* MoCo5 intermetallic (No. 65): optB86b-vdW (remark: doubtful: it includes the strain energy of another functional's geometry) formation energy per atom 0.04 eV per atom
* yttrium scandium nitride YScN2 (No. 12): DFT-LDA formation energy per atom -2.40 eV per atom